Relaxed structures from a DFT study of Al on Ga's site near the interface of pseudomorphic Al0.25Ga0.75N on GaN(0001)

They can include metastable forms and reference structures, such as a clean host or a free molecule. Learned potentials proposed many of the starting structures, and made any amorphous part.

A periodic cell (Al21Ga139N160, charge +1, net moment 1 μB), relaxed in r2SCAN:
320
Lattice="12.7344 0 0 0 11.0283 0 0 0 25.7721" pbc="T T T"
N 0.039 1.817 0.729
N 3.144 1.815 0.684
N 6.362 1.839 0.714
N 9.556 1.837 0.669
N 1.589 4.595 0.713
N 4.772 4.59 0.714
N 7.957 4.593 0.713
N 11.149 4.59 0.714
N 0.003 7.358 0.669
N 3.181 7.36 0.713
N 6.366 7.35 0.668
N 9.552 7.352 0.713
N 4.774 10.107 0.712
N 7.961 10.107 0.713
N 11.141 10.108 0.713
N 1.594 10.153 0.729
Al 1.597 0.922 1.329
Ga 4.761 0.922 1.332
Ga 7.965 0.922 1.333
Ga 11.148 0.923 1.332
Ga 0.005 3.666 1.344
Ga 3.179 3.661 1.332
Ga 6.366 3.675 1.346
Ga 9.553 3.67 1.334
Ga 1.587 6.436 1.334
Ga 4.777 6.435 1.334
Ga 7.955 6.435 1.334
Ga 11.152 6.436 1.334
Ga 0.007 9.193 1.332
Ga 3.178 9.198 1.344
Ga 6.367 9.184 1.334
Ga 9.553 9.19 1.345
N 1.592 0.92 3.238
N 4.772 0.92 3.291
N 7.959 0.92 3.292
N 11.14 0.92 3.291
N -0.001 3.676 3.298
N 3.181 3.673 3.291
N 6.365 3.676 3.299
N 9.55 3.674 3.292
N 1.589 6.435 3.292
N 4.775 6.434 3.292
N 7.956 6.434 3.292
N 11.144 6.434 3.292
N -0.001 9.189 3.291
N 3.182 9.191 3.298
N 6.366 9.188 3.292
N 9.549 9.19 3.299
Ga 0.005 1.833 3.918
Ga 3.174 1.834 3.922
Ga 6.363 1.837 3.928
Ga 9.549 1.838 3.931
Ga 1.59 4.596 3.928
Ga 4.77 4.595 3.928
Ga 7.957 4.595 3.929
Ga 11.14 4.595 3.928
Ga 3.18 7.353 3.928
Ga 6.364 7.352 3.932
Ga 9.549 7.351 3.929
Ga 12.732 7.354 3.932
Ga 1.589 10.119 3.918
Ga 4.774 10.11 3.927
Ga 7.955 10.11 3.928
Ga 11.141 10.11 3.928
N 0.003 1.836 5.876
N 3.18 1.836 5.878
N 6.367 1.838 5.883
N 9.551 1.838 5.885
N 1.592 4.596 5.883
N 4.774 4.595 5.883
N 7.959 4.595 5.884
N 11.142 4.595 5.883
N 0 7.353 5.885
N 3.183 7.352 5.883
N 6.367 7.352 5.886
N 9.551 7.352 5.884
N 1.591 10.113 5.876
N 4.776 10.109 5.883
N 7.958 10.109 5.884
N 11.143 10.11 5.883
Ga 1.593 0.919 6.523
Ga 4.775 0.919 6.521
Ga 7.96 0.919 6.524
Ga 11.146 0.919 6.521
Ga 0.002 3.674 6.521
Ga 3.184 3.675 6.521
Ga 6.368 3.676 6.524
Ga 9.552 3.676 6.524
Ga 1.593 6.433 6.524
Ga 4.776 6.433 6.524
Ga 7.96 6.433 6.524
Ga 11.144 6.433 6.524
Ga 0.002 9.192 6.521
Ga 3.183 9.191 6.521
Ga 6.368 9.191 6.524
Ga 9.552 9.19 6.524
N 1.59 0.919 8.475
N 4.773 0.92 8.473
N 7.957 0.919 8.475
N 11.142 0.92 8.473
N 3.182 3.676 8.473
N 6.366 3.676 8.478
N 9.549 3.677 8.476
N 12.733 3.676 8.475
N 1.591 6.433 8.475
N 4.774 6.433 8.475
N 7.958 6.434 8.476
N 11.141 6.433 8.475
N -0.001 9.191 8.473
N 3.181 9.191 8.476
N 6.366 9.191 8.476
N 9.55 9.191 8.478
Ga 3.181 1.838 9.116
Ga 6.364 1.837 9.118
Ga 9.549 1.838 9.116
Ga 12.732 1.837 9.118
Ga 1.59 4.596 9.117
Ga 4.771 4.596 9.118
Ga 7.957 4.596 9.119
Ga 11.139 4.596 9.118
Ga 3.181 7.352 9.118
Ga 6.364 7.353 9.117
Ga 9.548 7.351 9.119
Ga 12.732 7.353 9.116
Ga 1.588 10.11 9.118
Ga 4.773 10.111 9.117
Ga 7.955 10.11 9.119
Ga 11.142 10.111 9.117
N -0.001 1.836 11.07
N 3.183 1.838 11.064
N 6.366 1.836 11.069
N 9.55 1.838 11.064
N 1.593 4.597 11.069
N 4.772 4.597 11.069
N 7.96 4.597 11.07
N 11.14 4.597 11.07
N 9.55 7.35 11.07
N -0.001 7.353 11.064
N 3.183 7.35 11.069
N 6.366 7.353 11.065
N 1.589 10.111 11.07
N 4.777 10.111 11.069
N 7.956 10.111 11.07
N 11.144 10.111 11.069
Ga 1.593 0.92 11.715
Ga 4.774 0.92 11.715
Ga 7.961 0.92 11.715
Ga 11.141 0.92 11.715
Ga 0 3.676 11.704
Ga 3.183 3.675 11.715
Ga 6.367 3.676 11.704
Ga 9.551 3.674 11.715
Ga 1.59 6.434 11.714
Ga 4.777 6.434 11.715
Ga 7.957 6.434 11.716
Ga 11.144 6.434 11.715
Ga 0 9.189 11.715
Ga 3.184 9.191 11.704
Ga 6.367 9.189 11.715
Ga 9.551 9.191 11.704
N -0.001 3.676 13.647
N 6.366 3.676 13.647
N 3.183 9.191 13.647
N 9.55 9.191 13.647
N 1.622 0.937 13.67
N 4.743 0.937 13.67
N 7.989 0.937 13.67
N 11.111 0.937 13.67
N 3.182 3.641 13.67
N 9.55 3.641 13.67
N 1.56 6.451 13.67
N 4.805 6.451 13.67
N 7.927 6.451 13.671
N 11.173 6.452 13.67
N -0.001 9.155 13.67
N 6.366 9.155 13.67
Al 3.183 1.838 14.278
Ga 6.366 1.839 14.292
Al 9.55 1.838 14.279
Ga 12.733 1.839 14.292
Ga 1.59 4.595 14.292
Ga 4.774 4.595 14.292
Ga 7.957 4.595 14.292
Ga 11.142 4.595 14.292
Al -0.001 7.353 14.278
Ga 3.182 7.353 14.292
Al 6.366 7.353 14.279
Ga 9.55 7.353 14.292
Ga 1.591 10.109 14.292
Ga 4.774 10.109 14.292
Ga 7.958 10.11 14.292
Ga 11.141 10.109 14.292
N 3.183 1.838 16.17
N 9.55 1.838 16.17
N -0.001 1.874 16.245
N 6.367 1.874 16.245
N 1.56 4.577 16.245
N 4.806 4.578 16.245
N 7.927 4.577 16.245
N 11.173 4.578 16.245
N 0 7.352 16.17
N 3.183 7.388 16.245
N 6.367 7.352 16.17
N 9.55 7.388 16.245
N 1.622 10.092 16.245
N 4.744 10.091 16.245
N 7.989 10.092 16.245
N 11.111 10.091 16.245
Al -0.001 3.676 16.847
Al 6.366 3.676 16.848
Al 3.183 9.19 16.847
Al 9.55 9.191 16.848
Ga 1.597 0.923 16.852
Ga 4.769 0.923 16.852
Ga 7.965 0.923 16.852
Ga 11.136 0.923 16.852
Ga 3.183 3.669 16.852
Ga 9.55 3.669 16.852
Ga 1.585 6.437 16.852
Ga 4.781 6.437 16.852
Ga 7.952 6.437 16.852
Ga 11.148 6.437 16.852
Ga -0.001 9.183 16.852
Ga 6.366 9.183 16.852
N -0.001 3.676 18.738
N 6.366 3.676 18.739
N 3.183 9.19 18.738
N 9.55 9.191 18.739
N 1.624 0.938 18.808
N 4.742 0.938 18.808
N 7.991 0.939 18.808
N 11.109 0.938 18.808
N 3.183 3.638 18.808
N 9.55 3.638 18.808
N 1.558 6.452 18.809
N 4.807 6.452 18.808
N 7.925 6.452 18.808
N 11.175 6.452 18.808
N -0.001 9.152 18.808
N 6.366 9.152 18.808
Ga -0.001 1.845 19.412
Al 3.183 1.838 19.411
Ga 6.366 1.844 19.412
Al 9.55 1.838 19.411
Ga 1.585 4.591 19.413
Ga 4.78 4.592 19.412
Ga 7.952 4.592 19.412
Ga 11.148 4.592 19.412
Al -0.001 7.353 19.411
Ga 3.183 7.359 19.412
Al 6.366 7.352 19.411
Ga 9.55 7.359 19.412
Ga 1.597 10.106 19.412
Ga 4.769 10.106 19.413
Ga 7.964 10.106 19.412
Ga 11.136 10.106 19.413
N 3.183 1.838 21.301
N 9.551 1.838 21.302
N 0 7.353 21.302
N 6.367 7.352 21.301
N 0 1.876 21.37
N 6.366 1.875 21.372
N 1.558 4.575 21.373
N 4.807 4.576 21.372
N 7.926 4.576 21.371
N 11.176 4.576 21.372
N 3.183 7.391 21.372
N 9.551 7.39 21.371
N 1.624 10.091 21.37
N 4.741 10.091 21.373
N 7.991 10.09 21.371
N 11.11 10.091 21.372
Ga 1.598 0.923 21.971
Ga 4.767 0.923 21.974
Ga 7.965 0.923 21.972
Ga 11.137 0.923 21.974
Al 0 3.674 21.975
Ga 3.183 3.667 21.974
Al 6.367 3.676 21.973
Ga 9.55 3.669 21.971
Ga 1.585 6.437 21.972
Ga 4.781 6.437 21.972
Ga 7.952 6.437 21.971
Ga 11.149 6.437 21.972
Ga 0.001 9.184 21.974
Al 3.182 9.191 21.975
Ga 6.367 9.183 21.971
Al 9.551 9.19 21.973
N 1.626 0.939 23.928
N 4.737 0.94 23.936
N 7.993 0.939 23.932
N 11.11 0.94 23.935
N 3.182 3.633 23.935
N 9.55 3.636 23.931
N -0.001 3.673 23.872
N 6.366 3.676 23.868
N 1.556 6.453 23.931
N 4.808 6.453 23.932
N 7.923 6.453 23.931
N 11.178 6.453 23.932
N 6.366 9.15 23.931
N 0.002 9.152 23.935
N 3.18 9.192 23.872
N 9.55 9.19 23.868
Ga 0.003 1.84 24.538
Al 3.178 1.835 24.548
Ga 6.365 1.842 24.529
Al 9.551 1.838 24.539
Ga 1.587 4.593 24.529
Ga 4.777 4.592 24.529
Ga 7.954 4.593 24.528
Ga 11.146 4.592 24.529
Al 0 7.353 24.539
Ga 3.182 7.357 24.529
Al 6.366 7.352 24.538
Ga 9.55 7.356 24.529
Ga 1.594 10.112 24.538
Ga 4.771 10.107 24.529
Ga 7.962 10.107 24.528
Ga 11.138 10.107 24.529

A periodic cell (Al21Ga139N160), relaxed in HSE06:
320
Lattice="12.7344 0 0 0 11.0283 0 0 0 25.7721" pbc="T T T"
N 0.037 1.818 0.728
N 3.143 1.816 0.683
N 6.361 1.84 0.713
N 9.555 1.837 0.669
N 1.589 4.596 0.712
N 4.771 4.59 0.713
N 7.956 4.593 0.712
N 11.149 4.59 0.713
N 0.002 7.359 0.669
N 3.18 7.361 0.713
N 6.365 7.35 0.668
N 9.551 7.353 0.712
N 4.773 10.108 0.712
N 7.96 10.108 0.712
N 11.139 10.108 0.712
N 1.593 10.154 0.728
Al 1.595 0.922 1.33
Ga 4.76 0.922 1.335
Ga 7.963 0.922 1.335
Ga 11.147 0.922 1.335
Ga 0.004 3.667 1.348
Ga 3.176 3.662 1.335
Ga 6.364 3.676 1.349
Ga 9.551 3.671 1.336
Ga 1.586 6.437 1.336
Ga 4.775 6.436 1.335
Ga 7.953 6.435 1.336
Ga 11.15 6.436 1.335
Ga 0.004 9.194 1.335
Ga 3.177 9.2 1.348
Ga 6.365 9.184 1.335
Ga 9.551 9.19 1.348
N 1.593 0.921 3.239
N 4.772 0.92 3.292
N 7.96 0.92 3.292
N 11.14 0.92 3.292
N -0.001 3.676 3.3
N 3.182 3.674 3.292
N 6.366 3.676 3.301
N 9.55 3.674 3.293
N 1.589 6.435 3.293
N 4.775 6.434 3.292
N 7.956 6.434 3.293
N 11.144 6.434 3.292
N -0.001 9.189 3.292
N 3.182 9.191 3.3
N 6.366 9.188 3.293
N 9.549 9.19 3.301
Ga 0.006 1.833 3.918
Ga 3.176 1.834 3.921
Ga 6.365 1.837 3.928
Ga 9.551 1.838 3.932
Ga 1.592 4.597 3.928
Ga 4.772 4.595 3.929
Ga 7.959 4.596 3.93
Ga 11.142 4.595 3.929
Ga -0.001 7.354 3.932
Ga 3.182 7.353 3.929
Ga 6.366 7.352 3.932
Ga 9.55 7.351 3.929
Ga 1.59 10.118 3.918
Ga 4.776 10.11 3.928
Ga 7.957 10.11 3.929
Ga 11.142 10.11 3.928
N 0.002 1.836 5.877
N 3.18 1.837 5.879
N 6.366 1.838 5.886
N 9.55 1.838 5.887
N 1.591 4.596 5.885
N 4.774 4.595 5.886
N 7.958 4.595 5.886
N 11.142 4.595 5.886
N -0.001 7.353 5.887
N 3.182 7.353 5.886
N 6.366 7.352 5.888
N 9.55 7.352 5.886
N 1.591 10.113 5.877
N 4.775 10.11 5.885
N 7.958 10.11 5.886
N 11.142 10.11 5.885
Ga 1.59 0.919 6.521
Ga 4.773 0.919 6.519
Ga 7.957 0.919 6.522
Ga 11.143 0.919 6.519
Ga -0.001 3.675 6.518
Ga 3.182 3.675 6.519
Ga 6.366 3.676 6.522
Ga 9.55 3.677 6.522
Ga 1.591 6.433 6.522
Ga 4.773 6.433 6.522
Ga 7.958 6.433 6.522
Ga 11.142 6.433 6.522
Ga 0 9.192 6.519
Ga 3.181 9.192 6.518
Ga 6.366 9.191 6.522
Ga 9.55 9.19 6.522
N 1.59 0.919 8.477
N 4.774 0.919 8.476
N 7.958 0.919 8.478
N 11.142 0.919 8.476
N -0.001 3.675 8.478
N 3.182 3.676 8.476
N 6.366 3.676 8.48
N 9.55 3.677 8.478
N 1.591 6.433 8.478
N 4.774 6.433 8.478
N 7.958 6.433 8.478
N 11.141 6.433 8.478
N 0 9.191 8.476
N 3.182 9.191 8.478
N 6.366 9.191 8.478
N 9.55 9.191 8.48
Ga -0.001 1.837 9.114
Ga 3.183 1.838 9.112
Ga 6.366 1.837 9.114
Ga 9.55 1.838 9.112
Ga 1.592 4.595 9.113
Ga 4.773 4.596 9.114
Ga 7.959 4.596 9.115
Ga 11.141 4.596 9.114
Ga -0.001 7.353 9.112
Ga 3.182 7.352 9.114
Ga 6.366 7.352 9.113
Ga 9.55 7.351 9.115
Ga 1.59 10.11 9.114
Ga 4.775 10.111 9.114
Ga 7.957 10.11 9.115
Ga 11.143 10.111 9.114
N -0.001 1.836 11.072
N 3.183 1.838 11.066
N 6.366 1.835 11.072
N 9.55 1.838 11.066
N 1.593 4.596 11.071
N 4.772 4.597 11.072
N 7.96 4.597 11.072
N 11.14 4.597 11.072
N 9.55 7.35 11.072
N -0.001 7.353 11.066
N 3.183 7.35 11.072
N 6.366 7.352 11.067
N 1.589 10.111 11.072
N 4.777 10.111 11.071
N 7.956 10.111 11.072
N 11.144 10.111 11.071
Ga 1.593 0.92 11.71
Ga 4.772 0.92 11.71
Ga 7.96 0.92 11.71
Ga 11.14 0.92 11.71
Ga -0.001 3.676 11.699
Ga 3.182 3.674 11.71
Ga 6.366 3.676 11.699
Ga 9.55 3.674 11.71
Ga 1.589 6.435 11.71
Ga 4.776 6.435 11.71
Ga 7.956 6.435 11.711
Ga 11.144 6.435 11.71
Ga -0.001 9.188 11.71
Ga 3.183 9.191 11.699
Ga 6.366 9.188 11.71
Ga 9.55 9.191 11.699
N -0.001 3.676 13.648
N 6.366 3.676 13.648
N 3.182 9.191 13.648
N 9.55 9.191 13.648
N 1.621 0.937 13.671
N 4.744 0.937 13.671
N 7.988 0.937 13.671
N 11.111 0.937 13.671
N 3.182 3.642 13.671
N 9.55 3.642 13.671
N 1.561 6.451 13.671
N 4.804 6.451 13.671
N 7.928 6.451 13.672
N 11.172 6.451 13.671
N -0.001 9.156 13.671
N 6.366 9.156 13.671
Ga -0.001 1.84 14.288
Al 3.183 1.838 14.274
Ga 6.366 1.84 14.288
Al 9.55 1.838 14.274
Ga 1.589 4.594 14.288
Ga 4.776 4.595 14.288
Ga 7.956 4.594 14.288
Ga 11.143 4.595 14.288
Al -0.001 7.352 14.274
Ga 3.183 7.354 14.288
Al 6.366 7.353 14.274
Ga 9.55 7.354 14.288
Ga 1.592 10.109 14.288
Ga 4.773 10.108 14.288
Ga 7.96 10.109 14.288
Ga 11.14 10.108 14.288
N 3.183 1.838 16.17
N 9.55 1.838 16.17
N -0.001 1.873 16.245
N 6.366 1.873 16.245
N 1.56 4.578 16.245
N 4.805 4.578 16.245
N 7.928 4.578 16.245
N 11.172 4.578 16.245
N -0.001 7.352 16.17
N 3.183 7.387 16.245
N 6.366 7.353 16.17
N 9.55 7.387 16.245
N 1.621 10.092 16.245
N 4.744 10.092 16.245
N 7.988 10.092 16.245
N 11.111 10.092 16.245
Ga 1.598 0.923 16.849
Ga 4.767 0.923 16.849
Ga 7.965 0.924 16.849
Ga 11.134 0.923 16.849
Al -0.001 3.676 16.845
Ga 3.183 3.668 16.849
Al 6.366 3.676 16.845
Ga 9.55 3.668 16.849
Ga 1.584 6.438 16.849
Ga 4.782 6.438 16.849
Ga 7.951 6.438 16.849
Ga 11.149 6.438 16.849
Ga -0.001 9.182 16.849
Al 3.183 9.191 16.845
Ga 6.366 9.182 16.849
Al 9.55 9.191 16.845
N -0.001 3.676 18.738
N 6.366 3.676 18.738
N 3.183 9.191 18.738
N 9.55 9.191 18.738
N 1.623 0.938 18.806
N 4.742 0.938 18.806
N 7.99 0.938 18.807
N 11.109 0.938 18.806
N 3.182 3.639 18.806
N 9.55 3.639 18.807
N 1.558 6.452 18.807
N 4.807 6.452 18.807
N 7.926 6.452 18.806
N 11.174 6.452 18.807
N -0.001 9.153 18.806
N 6.366 9.153 18.807
Ga -0.001 1.846 19.411
Al 3.183 1.838 19.41
Ga 6.366 1.846 19.411
Al 9.55 1.838 19.41
Ga 1.584 4.591 19.412
Ga 4.781 4.591 19.411
Ga 7.951 4.591 19.411
Ga 11.149 4.591 19.411
Al -0.001 7.353 19.41
Ga 3.183 7.361 19.411
Al 6.366 7.352 19.41
Ga 9.55 7.36 19.411
Ga 1.597 10.106 19.41
Ga 4.767 10.106 19.412
Ga 7.965 10.106 19.411
Ga 11.135 10.106 19.412
N 3.183 1.838 21.299
N 9.551 1.838 21.301
N -0.001 7.353 21.301
N 6.366 7.352 21.3
N -0.001 1.876 21.369
N 6.366 1.875 21.37
N 1.559 4.576 21.371
N 4.806 4.577 21.37
N 7.926 4.576 21.369
N 11.175 4.577 21.37
N 3.183 7.391 21.37
N 9.55 7.39 21.369
N 1.623 10.091 21.368
N 4.742 10.091 21.371
N 7.99 10.091 21.369
N 11.11 10.091 21.371
Ga 1.598 0.924 21.972
Ga 4.765 0.924 21.975
Ga 7.966 0.924 21.973
Ga 11.136 0.924 21.975
Al -0.001 3.675 21.976
Ga 3.182 3.666 21.975
Al 6.366 3.676 21.974
Ga 9.55 3.668 21.973
Ga 1.583 6.438 21.973
Ga 4.782 6.438 21.973
Ga 7.95 6.438 21.972
Ga 11.15 6.438 21.973
Ga 0.001 9.183 21.975
Al 3.181 9.191 21.976
Ga 6.366 9.182 21.973
Al 9.55 9.191 21.974
N 1.625 0.939 23.926
N 4.737 0.94 23.934
N 7.992 0.94 23.931
N 11.11 0.94 23.933
N 3.182 3.633 23.934
N 9.55 3.637 23.93
N -0.001 3.673 23.871
N 6.366 3.676 23.867
N 1.556 6.453 23.93
N 4.807 6.453 23.93
N 7.924 6.453 23.929
N 11.177 6.453 23.93
N 0.002 9.153 23.933
N 3.18 9.193 23.871
N 6.366 9.151 23.929
N 9.55 9.19 23.867
Ga 0.004 1.841 24.541
Ga 6.365 1.843 24.532
Al 9.551 1.839 24.542
Ga 1.586 4.593 24.532
Ga 4.778 4.592 24.532
Ga 7.954 4.593 24.531
Ga 11.147 4.592 24.532
Al 0 7.354 24.541
Ga 3.182 7.359 24.532
Al 6.366 7.352 24.541
Ga 9.55 7.357 24.532
Ga 1.595 10.113 24.541
Ga 4.77 10.107 24.532
Ga 7.962 10.107 24.532
Ga 11.137 10.107 24.532
Al 3.177 1.835 24.55

A periodic cell (Al21Ga139N160, charge -1, net moment 1 μB), relaxed in HSE06:
320
Lattice="12.7344 0 0 0 11.0283 0 0 0 25.7721" pbc="T T T"
N 0.038 1.818 0.726
N 3.143 1.816 0.68
N 6.361 1.84 0.711
N 9.556 1.838 0.666
N 1.589 4.596 0.709
N 4.771 4.591 0.711
N 7.956 4.593 0.71
N 11.149 4.59 0.711
N 0.003 7.36 0.666
N 3.18 7.362 0.71
N 6.365 7.351 0.665
N 9.552 7.353 0.71
N 4.773 10.108 0.709
N 7.96 10.108 0.71
N 11.14 10.109 0.709
N 1.593 10.154 0.726
Al 1.596 0.923 1.329
Ga 4.76 0.922 1.334
Ga 7.963 0.922 1.335
Ga 11.147 0.922 1.335
Ga 0.005 3.668 1.348
Ga 3.177 3.663 1.335
Ga 6.365 3.676 1.349
Ga 9.552 3.671 1.336
Ga 1.586 6.438 1.336
Ga 4.776 6.437 1.335
Ga 7.954 6.436 1.336
Ga 11.151 6.436 1.335
Ga 0.005 9.195 1.335
Ga 3.178 9.2 1.348
Ga 6.366 9.184 1.335
Ga 9.551 9.19 1.349
N 1.594 0.921 3.236
N 4.773 0.92 3.289
N 7.96 0.921 3.29
N 11.141 0.92 3.29
N 0 3.676 3.298
N 3.183 3.674 3.289
N 6.367 3.677 3.299
N 9.551 3.675 3.291
N 1.59 6.435 3.29
N 4.776 6.435 3.29
N 7.957 6.434 3.291
N 11.145 6.435 3.29
N 0 9.189 3.29
N 3.183 9.192 3.298
N 6.367 9.188 3.29
N 9.55 9.19 3.299
Ga 0.007 1.833 3.918
Ga 3.176 1.835 3.922
Ga 6.366 1.837 3.929
Ga 9.551 1.838 3.933
Ga 1.592 4.597 3.929
Ga 4.773 4.595 3.929
Ga 7.96 4.596 3.93
Ga 11.142 4.596 3.93
Ga 0 7.354 3.933
Ga 3.183 7.353 3.93
Ga 6.366 7.352 3.933
Ga 9.551 7.351 3.93
Ga 1.591 10.119 3.918
Ga 4.777 10.11 3.929
Ga 7.958 10.11 3.93
Ga 11.143 10.11 3.929
N 0.002 1.837 5.877
N 3.18 1.837 5.878
N 6.366 1.838 5.885
N 9.55 1.839 5.887
N 1.591 4.596 5.884
N 4.774 4.596 5.885
N 7.959 4.596 5.886
N 11.142 4.596 5.885
N 0 7.353 5.887
N 3.183 7.353 5.885
N 6.366 7.353 5.887
N 9.55 7.352 5.886
N 1.591 10.114 5.877
N 4.775 10.11 5.884
N 7.958 10.11 5.885
N 11.142 10.11 5.884
Ga 1.591 0.919 6.522
Ga 4.773 0.92 6.52
Ga 7.958 0.919 6.523
Ga 11.144 0.92 6.52
Ga 0 3.675 6.52
Ga 3.182 3.675 6.52
Ga 6.366 3.677 6.523
Ga 9.55 3.677 6.523
Ga 1.592 6.434 6.523
Ga 4.774 6.434 6.523
Ga 7.959 6.434 6.524
Ga 11.142 6.434 6.523
Ga 0.001 9.193 6.52
Ga 3.182 9.192 6.52
Ga 6.366 9.191 6.523
Ga 9.55 9.191 6.523
N 1.591 0.919 8.478
N 4.775 0.92 8.477
N 7.959 0.919 8.479
N 11.143 0.92 8.477
N 0 3.676 8.479
N 3.183 3.676 8.477
N 6.367 3.677 8.482
N 9.551 3.677 8.479
N 1.592 6.433 8.479
N 4.775 6.434 8.479
N 7.959 6.434 8.48
N 11.143 6.434 8.479
N 0.001 9.192 8.477
N 3.183 9.191 8.479
N 6.367 9.191 8.479
N 9.551 9.191 8.482
Ga 0 1.837 9.116
Ga 3.183 1.839 9.114
Ga 6.367 1.837 9.116
Ga 9.551 1.838 9.113
Ga 1.593 4.596 9.115
Ga 4.774 4.596 9.116
Ga 7.96 4.596 9.117
Ga 11.142 4.596 9.116
Ga 0 7.353 9.113
Ga 3.183 7.352 9.116
Ga 6.367 7.353 9.114
Ga 9.551 7.351 9.117
Ga 1.591 10.111 9.116
Ga 4.776 10.111 9.115
Ga 7.958 10.111 9.117
Ga 11.144 10.111 9.115
N -0.001 1.836 11.075
N 3.183 1.839 11.07
N 6.366 1.836 11.075
N 9.55 1.839 11.07
N 1.593 4.597 11.075
N 4.772 4.597 11.075
N 7.961 4.597 11.076
N 11.14 4.597 11.075
N -0.001 7.353 11.07
N 3.183 7.35 11.075
N 6.367 7.353 11.07
N 9.55 7.35 11.076
N 1.589 10.112 11.075
N 4.777 10.112 11.075
N 7.956 10.111 11.076
N 11.145 10.112 11.075
Ga 1.593 0.921 11.712
Ga 4.773 0.921 11.712
Ga 7.96 0.921 11.712
Ga 11.14 0.921 11.712
Ga -0.001 3.677 11.7
Ga 3.183 3.674 11.712
Ga 6.366 3.677 11.7
Ga 9.55 3.674 11.712
Ga 1.589 6.435 11.711
Ga 4.777 6.435 11.712
Ga 7.956 6.435 11.712
Ga 11.144 6.435 11.712
Ga -0.001 9.189 11.712
Ga 3.183 9.191 11.7
Ga 6.366 9.189 11.712
Ga 9.55 9.191 11.7
N 1.622 0.937 13.675
N 4.745 0.937 13.676
N 7.989 0.937 13.675
N 11.112 0.937 13.676
N 3.183 3.642 13.676
N 9.551 3.642 13.676
N 0 3.677 13.651
N 6.367 3.677 13.651
N 1.561 6.451 13.675
N 4.805 6.451 13.675
N 7.929 6.451 13.676
N 11.173 6.451 13.675
N 0 9.156 13.676
N 3.184 9.191 13.651
N 6.367 9.156 13.676
N 9.551 9.191 13.651
Ga 0 1.841 14.289
Al 3.183 1.839 14.276
Ga 6.367 1.841 14.289
Al 9.551 1.839 14.276
Ga 1.59 4.595 14.289
Ga 4.777 4.595 14.289
Ga 7.957 4.595 14.289
Ga 11.144 4.595 14.289
Al 0 7.353 14.276
Ga 3.183 7.355 14.289
Al 6.367 7.353 14.276
Ga 9.551 7.355 14.289
Ga 1.593 10.109 14.289
Ga 4.774 10.109 14.289
Ga 7.96 10.109 14.289
Ga 11.141 10.109 14.289
N 3.183 1.839 16.172
N 9.55 1.839 16.172
N 0 1.874 16.248
N 6.367 1.874 16.248
N 1.561 4.578 16.248
N 4.805 4.578 16.249
N 7.928 4.578 16.249
N 11.173 4.578 16.249
N 0 7.353 16.172
N 3.183 7.388 16.248
N 6.367 7.353 16.173
N 9.55 7.388 16.249
N 1.622 10.092 16.248
N 4.745 10.092 16.248
N 7.989 10.092 16.249
N 11.112 10.092 16.248
Ga 1.599 0.924 16.849
Ga 4.768 0.924 16.849
Ga 7.966 0.924 16.849
Ga 11.135 0.924 16.849
Al 0 3.677 16.846
Ga 3.183 3.668 16.849
Al 6.367 3.677 16.846
Ga 9.55 3.668 16.849
Ga 1.584 6.438 16.849
Ga 4.782 6.438 16.849
Ga 7.951 6.438 16.849
Ga 11.15 6.438 16.849
Ga 0 9.182 16.849
Al 3.183 9.191 16.845
Ga 6.367 9.183 16.849
Al 9.55 9.191 16.846
N 0 3.677 18.739
N 6.367 3.677 18.739
N 3.184 9.191 18.739
N 9.551 9.191 18.739
N 1.624 0.939 18.808
N 4.743 0.938 18.808
N 7.991 0.939 18.808
N 11.11 0.938 18.808
N 3.183 3.639 18.808
N 9.551 3.639 18.808
N 1.559 6.452 18.809
N 4.808 6.452 18.808
N 7.926 6.453 18.808
N 11.175 6.453 18.808
N 0 9.153 18.808
N 6.367 9.153 18.808
Ga 0 1.847 19.41
Al 3.183 1.839 19.409
Ga 6.367 1.846 19.411
Al 9.551 1.838 19.41
Ga 1.585 4.591 19.411
Ga 4.781 4.592 19.411
Ga 7.952 4.592 19.41
Ga 11.15 4.592 19.411
Al 0 7.353 19.41
Ga 3.183 7.361 19.411
Al 6.367 7.353 19.409
Ga 9.551 7.361 19.41
Ga 1.598 10.106 19.41
Ga 4.768 10.106 19.411
Ga 7.966 10.106 19.41
Ga 11.136 10.106 19.411
N 3.183 1.839 21.299
N 9.551 1.838 21.3
N 0 7.354 21.3
N 6.367 7.353 21.299
N 0 1.876 21.368
N 6.366 1.876 21.37
N 1.559 4.576 21.371
N 4.806 4.577 21.37
N 7.926 4.577 21.369
N 11.176 4.577 21.37
N 3.183 7.391 21.37
N 9.551 7.39 21.369
N 1.624 10.092 21.368
N 4.742 10.092 21.371
N 7.991 10.091 21.369
N 11.111 10.092 21.37
Ga 1.599 0.924 21.971
Ga 4.766 0.925 21.974
Ga 7.966 0.924 21.972
Ga 11.136 0.925 21.974
Al 0 3.675 21.975
Ga 3.183 3.666 21.974
Al 6.367 3.677 21.973
Ga 9.55 3.668 21.972
Ga 1.584 6.438 21.972
Ga 4.782 6.438 21.972
Ga 7.951 6.438 21.971
Ga 11.15 6.438 21.972
Ga 0.001 9.183 21.974
Al 3.182 9.192 21.975
Ga 6.367 9.182 21.971
Al 9.551 9.191 21.973
N 1.626 0.94 23.924
N 4.738 0.941 23.932
N 7.993 0.94 23.929
N 11.111 0.941 23.932
N 3.183 3.634 23.932
N 9.551 3.637 23.928
N 0 3.673 23.869
N 6.366 3.677 23.865
N 1.557 6.453 23.928
N 4.808 6.454 23.928
N 7.924 6.454 23.927
N 11.178 6.454 23.928
N 0.003 9.153 23.931
N 3.18 9.193 23.869
N 6.367 9.151 23.927
N 9.551 9.191 23.865
Ga 0.004 1.841 24.541
Al 3.178 1.836 24.549
Ga 6.366 1.844 24.532
Al 9.552 1.839 24.541
Ga 1.587 4.593 24.532
Ga 4.778 4.592 24.532
Ga 7.954 4.593 24.531
Ga 11.148 4.592 24.532
Al 0.001 7.354 24.541
Ga 3.182 7.359 24.532
Al 6.366 7.352 24.54
Ga 9.551 7.357 24.531
Ga 1.596 10.113 24.541
Ga 4.771 10.107 24.532
Ga 7.963 10.107 24.531
Ga 11.138 10.107 24.531
